Simulation summary

DFT (LDA) predicts that the Sb_Hf defect (site 2 of 4) in Hf6CN5 [#10] (16.7% Sb doping) has a density of states within about 0.4 eV of the Fermi level of 0.271 states/eV per atom.
DFT-PBE gives Mn2VPO7 [#8] a volume of 12.1 Å³/atom.
DFT-PBE gives the In_Cd defect in CdTe (1 in every 16 substituted) a lattice constant a of 6.626 Å, a mean distance from the doped site to its 4 nearest neighbours of 2.941 Å and a change in volume per atom of 1.399 %.
mBJ gives the Li_i× defect in LaYH6O6 [#174] (28 atoms/cell) a theoretical widest gap near the Fermi level of 3.540 eV and a theoretical gap between filled and empty levels of 1.352 eV.
DFT-PBEsol gives the (11-20) surface of CoCu [P-6m2] (7.4 Å film) a magnetic moment of 0.81 μB/atom.
RPBE predicts that the (100) surface of Li2GeO3 [Cmc21] (9.6 Å film) has an electron affinity of 2.14 eV.
HSE06@PBE gives the (100) surface of SnSi5 [I-4m2] (5.9 Å film, hydrogen-capped) an ionization potential of 4.92 eV.
DFT-PBEsol gives In [#194] a lattice constant a of 3.302 Å, a lattice constant c of 10.85 Å, a density of 7.442 g/cm³, a mean distance to the nearest neighbour of 3.302 Å and a shortest distance between two atoms of 3.302 Å. Measurements on In (face-centred tetragonal, I4/mmm) find a density of 7.29 g/cm³ (293 K, X-ray diffraction).
MACE-MPA-0 (machine-learned potential) gives the W_Se× defect (site 4 of 4) in NbWMo2Se8 [#187] (vs. pure elements, 36 atoms/cell) (remark: doubtful: it includes the strain energy of another functional's geometry) a formation energy of 4.54 eV.
DFT-PBEsol gives ZrCuSiP(100) surface [#129] (t_film = 3.6 Å) a theoretical band gap of 0.00 eV.
DFT (r2SCAN) gives a neutral As vacancy in lautite (CuAsS) [Pnma] (24-atom cell) a density of states within about 0.4 eV of the Fermi level of 0.281 states/eV per atom.
SCAN gives wurtzite Si0.5Ge0.5(10-10) surface (H-passivated thin film, t = 6.8 Å) a theoretical smallest direct gap of 1.301 eV.
DFT-PBE gives Zr2AlC MAX phase [P63/mmc] a density of states within about 0.4 eV of the Fermi level of 0.400 states/eV per atom.
DFT-PBEsol predicts that Ni2GaAs [Pmc21] has a volume of 13.2 Å³/atom.
PW91 predicts that RuCu2Al6 [#164] has a density of states within about 0.4 eV of the Fermi level of 0.382 states/eV per atom.
DFT (r2SCAN) gives rock-salt ZrC(001) surface (t_film = 11.7 Å) a density of states within about 0.2 eV of the Fermi level of 0.143 states/eV per atom.